DFT results

Crystal  Functional  Remark  Shortest Ru–Al bond length between adsorbate and surface [Å]  Shortest bond between an Ru atom of the adsorbate and an Ru atom of the surface [Å]  Shortest C–Ru bond length between adsorbate and surface [Å]  Shortest C–Al bond length between adsorbate and surface [Å]  Shortest O–Ru bond length between adsorbate and surface [Å]  Maximum Ru–C bond distance in the adsorbate [Å]
adsorbed Ru(CO)5 on Al/Ru-terminated RuAl(110)  rev-vdW-DF2  a pose with a barely broken bond is lower; some starts fell apart, so it may be short-lived  2.65  2.82  2.00  2.24  2.24  2.19